CoFe in No. 65 | r2SCAN meta-GGA | Re(ε) at 633 nm -1.1 | optical dielectric constant (imaginary part, 633 nm) 17
Ir$_{6}$MoTa in No. 187 | r2SCAN meta-GGA | Re(ε) at 633 nm 19 | optical dielectric constant (imaginary part, 633 nm) 36
Au$_{5}$Pt$_{5}$Ba$_{2}$ in No. 47 | r2SCAN meta-GGA | Re(ε) at 633 nm -1.3 | optical dielectric constant (imaginary part, 633 nm) 22
Ag4GeSb3Te8 in R-3m | r2SCAN+rVV10 | Re(ε) at 633 nm 23 | optical dielectric constant (imaginary part, 633 nm) 49
Mn4ZnSiC2 in P-6m2 | r2SCAN meta-GGA | Re(ε) at 633 nm 7.1 | optical dielectric constant (imaginary part, 633 nm) 26
IrAgIn4 in I4/mcm | r2SCAN meta-GGA | Re(ε) at 633 nm -5.1 | optical dielectric constant (imaginary part, 633 nm) 12
TiRhCuIn in F-43m | r2SCAN meta-GGA | Re(ε) at 633 nm 3.7 | optical dielectric constant (imaginary part, 633 nm) 19
Cu$_{4}$SrSi in No. 65 | r2SCAN meta-GGA | Re(ε) at 633 nm -7.3 | optical dielectric constant (imaginary part, 633 nm) 9.8
GaCu$_{3}$Ni$_{2}$ in No. 63 | r2SCAN meta-GGA | Re(ε) at 633 nm -8.2 | optical dielectric constant (imaginary part, 633 nm) 18
Sc4AgAu2Zn in R-3m | r2SCAN meta-GGA | Re(ε) at 633 nm -1.0 | optical dielectric constant (imaginary part, 633 nm) 7.6
Ca$_{2}$N in No. 227 | r2SCAN meta-GGA | Re(ε) at 633 nm 4.6 | optical dielectric constant (imaginary part, 633 nm) 0.74
Zn$_{2}$PdMg$_{3}$Y$_{3}$ in No. 189 | r2SCAN meta-GGA | Re(ε) at 633 nm -13 | optical dielectric constant (imaginary part, 633 nm) 21
IrYPO in No. 129 | r2SCAN meta-GGA | Re(ε) at 633 nm 7.4 | optical dielectric constant (imaginary part, 633 nm) 6.4
Ti2AuB2 in Cmmm | r2SCAN meta-GGA | Re(ε) at 633 nm 5.2 | optical dielectric constant (imaginary part, 633 nm) 19
Zn$_{6}$Pt$_{2}$Ir in No. 12 | r2SCAN meta-GGA | Re(ε) at 633 nm -5.8 | optical dielectric constant (imaginary part, 633 nm) 17
Ga$_{2}$Ag$_{9}$Mg in No. 123 | r2SCAN meta-GGA | Re(ε) at 633 nm -20 | optical dielectric constant (imaginary part, 633 nm) 4.0
La2Cu5Al12 in R-3m | r2SCAN meta-GGA | Re(ε) at 633 nm -17 | optical dielectric constant (imaginary part, 633 nm) 29
Pd$_{4}$SrBa$_{2}$Sb$_{3}$ in No. 115 | r2SCAN+rVV10 | Re(ε) at 633 nm 1.6 | optical dielectric constant (imaginary part, 633 nm) 9.8
Ti$_{8}$C$_{5}$ in No. 166 | r2SCAN meta-GGA | Re(ε) at 633 nm 1.7 | optical dielectric constant (imaginary part, 633 nm) 13
Rh$_{7}$La$_{4}$P$_{6}$ in No. 229 | r2SCAN meta-GGA | Re(ε) at 633 nm -2.2 | optical dielectric constant (imaginary part, 633 nm) 20
BiYS in No. 129 | r2SCAN+rVV10 | Re(ε) at 633 nm -0.91 | optical dielectric constant (imaginary part, 633 nm) 0.99
AlPd$_{7}$P$_{2}$Te$_{2}$ in No. 139 | r2SCAN meta-GGA | Re(ε) at 633 nm -12 | optical dielectric constant (imaginary part, 633 nm) 28
Cu6Au5In in Cmmm | r2SCAN meta-GGA | Re(ε) at 633 nm -12 | optical dielectric constant (imaginary part, 633 nm) 4.6
AuNiSb$_{2}$ in No. 164 | r2SCAN meta-GGA | Re(ε) at 633 nm -12 | optical dielectric constant (imaginary part, 633 nm) 24
AlAgTi in No. 63 | r2SCAN meta-GGA | Re(ε) at 633 nm 1.8 | optical dielectric constant (imaginary part, 633 nm) 25
Al$_{3}$ZnCa$_{4}$ in No. 25 | r2SCAN meta-GGA | Re(ε) at 633 nm -8.4 | optical dielectric constant (imaginary part, 633 nm) 12
PtCaBaSi$_{3}$ in No. 69 | r2SCAN meta-GGA | Re(ε) at 633 nm 3.3 | optical dielectric constant (imaginary part, 633 nm) 11
Nb12PdAl3 in Pmmm | r2SCAN meta-GGA | Re(ε) at 633 nm -8.2 | optical dielectric constant (imaginary part, 633 nm) 30
Rh$_{2}$NiSr$_{4}$C$_{5}$ in No. 12 | r2SCAN meta-GGA | Re(ε) at 633 nm 4.3 | optical dielectric constant (imaginary part, 633 nm) 6.4
A-site-ordered perovskite Mn$_{4}$Cu$_{3}$YO$_{12}$ | r2SCAN+U | Re(ε) at 633 nm 6.8 | optical dielectric constant (imaginary part, 633 nm) 4.6
Au4In3Sn in Pmm2 | r2SCAN meta-GGA | Re(ε) at 633 nm -27 | optical dielectric constant (imaginary part, 633 nm) 24
IrVZr in No. 74 | r2SCAN meta-GGA | Re(ε) at 633 nm 3.6 | optical dielectric constant (imaginary part, 633 nm) 31